Within r2SCAN+rVV10, H2O adsorbed on a full inhibitor layer of butanethiol (bound by BuSH → C4H9S* + H*; 5.1 per nm²) on pristine C54-TiSi₂(001) (1.57 nm² of surface per supercell) (remark: the slab has a lower form) is found to have a shortest H–S distance between the molecule and the surface (H in the molecule, S in the surface) of 2.27 Å and a total Bader charge of the adsorbed molecule of -0.05 e. Within r2SCAN+rVV10, H2 adsorbed on a full inhibitor layer of butanethiol (bound by BuSH + OH* → C4H9S* + H2O; 4.1 per nm²) on a-MoO₃ surface (4.1 OH nm⁻²) representing the native oxide of molybdenum (1.46 nm² of surface per supercell) (remark: one patch of a glass that a learned potential made) is found to have a shortest H–S distance between the molecule and the surface (H in the molecule, S in the surface) of 3.11 Å and a total Bader charge of the adsorbed molecule of 0.00 e. Within r2SCAN+rVV10, H2O adsorbed on a full inhibitor layer of diethyl sulfide (bound by Et2S → C4H9S* + ½ H2; 2.7 per nm²) on Cu(111) (clean surface) (1.48 nm² of surface per supercell) is found to have a shortest H–S distance between the molecule and the surface (H in the molecule, S in the surface) of 2.43 Å and a total Bader charge of the adsorbed molecule of -0.07 e.